DFT results

Ba2Zn4Ga3Si in P-4m2, no. 115, neutral Ga vacancy (VGa) (5-fold site), 30-atom supercell, referenced to the pure elements by BEEF-vdW (remark: doubtful: it includes the strain energy of another functional's geometry) → defect formation energy 1.47 eV
Cr4InGeC2 in P-6m2, no. 187, neutral In self-interstitial (In_i), 32-atom supercell, referenced to the pure elements by MACE-MPA-0 (machine-learned potential) → defect formation energy 5.63 eV
ZrRh2Cu in P4/mmm, no. 123, neutral Rh vacancy (VRh), 32-atom supercell, referenced to the pure elements by PBEsol → defect formation energy 1.82 eV
LaRu in P63/mmc, no. 194, neutral interstitial O (O_i), 32-atom supercell, referenced to the pure elements by r²SCAN (remark: doubtful) → defect formation energy -3.84 eV
Y3Sc2AlN6 in C2/m, no. 12, neutral N vacancy (VN) (site 1 of 2), 36-atom supercell, referenced to the pure elements by MACE-MPA-0 (machine-learned potential) → defect formation energy 2.48 eV
ordered Mg1.5Zn0.5SnO4 in Imm2, no. 44, neutral O vacancy (VO) (next to 3 Mg and 1 Sn), 28-atom supercell, referenced to the pure elements by HSE06 → defect formation energy 4.88 eV
ZrSn4S7Se3 in P3m1, no. 156, neutral antisite Se on the Sn sublattice (SeSn) (site 1 of 4), 45-atom supercell, referenced to the pure elements by LDA (remark: doubtful: it includes the strain energy of another functional's geometry) → defect formation energy 1.90 eV
Ba2MgP2 in Ibam, no. 72, neutral interstitial Li (Li_i), 30-atom supercell, referenced to the pure elements by HSE06 (remark: doubtful: it includes the strain energy of another functional's geometry) → defect formation energy 0.68 eV
La2PdCu3Ge4 in P-4m2, neutral Cu-on-La antisite, 30-atom cell, from the pure elements by PBEsol → defect formation energy 4.69 eV
ordered Ga1.5Al0.5NP in P1, no. 1, neutral antisite Ga on the P sublattice (GaP) (site 2 of 4), 32-atom supercell, referenced to the pure elements by r2SCAN+D4 → defect formation energy 3.07 eV
Ti2V2CrC5 in R3m, neutral C vacancy (next to 3 Cr and 3 Ti), 40-atom cell, from the pure elements by MACE-MPA-0 (machine-learned potential) → defect formation energy -0.48 eV
Pd2AuAgSn4 in P2/m, no. 10, neutral antisite Au on the Ag sublattice (AuAg), 32-atom supercell, referenced to the pure elements by r2SCAN+SOC (remark: doubtful: it includes the strain energy of another functional's geometry) → defect formation energy -0.53 eV
ordered Ga0.875Al0.125As0.25Sb0.75 in Cm, no. 8, neutral Ga vacancy (VGa) (site 4 of 5), 32-atom supercell, referenced to the pure elements by vdW-DF (remark: doubtful: it includes the strain energy of another functional's geometry) → defect formation energy 1.06 eV
Ni3Au2CuSn2 in Pm, no. 6, neutral antisite Cu on the Ni sublattice (CuNi) (site 3 of 3), 32-atom supercell, referenced to the pure elements by HSE06 (remark: doubtful: it includes the strain energy of another functional's geometry) → defect formation energy 0.10 eV
TiMo5PtAl in Pmm2, no. 25, neutral antisite Mo on the Pt sublattice (MoPt), 32-atom supercell, referenced to the pure elements by vdW-DF2 (remark: doubtful: it includes the strain energy of another functional's geometry) → defect formation energy 0.90 eV
Nb5In in P4/mmm, no. 123, neutral In vacancy (VIn), 24-atom host supercell, In-rich regime by PBEsol → defect formation energy 2.66 eV
TiPdZn2 in F-43m, no. 216, neutral Zn vacancy (VZn) (next to 4 Pd and 4 Zn), 32-atom supercell, referenced to the pure elements by HSE06 (remark: doubtful: it includes the strain energy of another functional's geometry) → defect formation energy 2.30 eV
BaZrP2 in R-3m, neutral Ba vacancy, 28-atom cell, from the pure elements by r²SCAN → defect formation energy 4.09 eV
V15Al in Pm-3m, no. 221, neutral vanadium vacancy (Vac_V) (site 3 of 4), 32-atom host supercell, Al-rich regime by r²SCAN (remark: doubtful) → defect formation energy 2.77 eV
Mg2YPd3 in P4/mmm, no. 123, neutral interstitial O (O_i), 24-atom supercell, referenced to the pure elements by r²SCAN → defect formation energy -4.27 eV
ordered GeSb2S0.5Te3.5 in Cm, no. 8, neutral Sb vacancy (VSb) (site 2 of 4), 42-atom supercell, referenced to the pure elements by HSE06 (remark: doubtful: it includes the strain energy of another functional's geometry) → defect formation energy 1.37 eV
In4P3Sb in P1, neutral In vacancy (site 3 of 4), 32-atom cell, from the pure elements by PBEsol → defect formation energy 2.15 eV
Y4Ir4Ga in C2/m, neutral Ir interstitial, 27-atom cell, from the pure elements by r²SCAN → defect formation energy 1.36 eV
KSbO3-type KBiO3, neutral K vacancy (VK) (3-fold site), 60-atom supercell, referenced to the pure elements by r²SCAN → defect formation energy 4.92 eV
Ti2WMoTe8 in P-6m2, neutral Ti vacancy, 48-atom cell, from the pure elements by r2SCAN+rVV10 (remark: doubtful: the cell, or its vacuum, may be too small for this result) → defect formation energy 3.08 eV
Mg6ZnIn2 in P-62m, no. 189, neutral antisite In on the Mg sublattice (InMg) (13-fold site), 27-atom supercell, referenced to the pure elements by vdW-DF2 (remark: doubtful: it includes the strain energy of another functional's geometry) → defect formation energy 0.63 eV
LaBiRu2O6 in R3, no. 146, neutral Ru vacancy (VRu) (site 2 of 2), 30-atom supercell, referenced to the pure elements by r²SCAN (remark: doubtful: the cell, or its vacuum, may be too small for this result) → defect formation energy -0.06 eV
GeSi4O10 in F222, neutral O vacancy (site 3 of 3), 30-atom cell, from the pure elements by optB86b-vdW (remark: doubtful: it includes the strain energy of another functional's geometry) → defect formation energy 5.32 eV
TaWS4 in Pmmn, no. 59, neutral antisite Ta on the W sublattice (TaW), 24-atom supercell, referenced to the pure elements by MS1 (remark: doubtful: it includes the strain energy of another functional's geometry) → defect formation energy -0.72 eV
HfPdSi in Pnma, no. 62, neutral antisite Pd on the Hf sublattice (PdHf), 24-atom supercell, referenced to the pure elements by PBEsol → defect formation energy 2.05 eV
ordered ZnGe0.5Si0.5N2 in Pm, no. 6, neutral antisite N on the Zn sublattice (NZn) (4-fold site), 32-atom supercell, referenced to the pure elements by r²SCAN → defect formation energy 5.28 eV
TlAlF4 in C2/c, no. 15, neutral F vacancy (VF) (1-fold site), 24-atom supercell, referenced to the pure elements by r²SCAN → defect formation energy 6.06 eV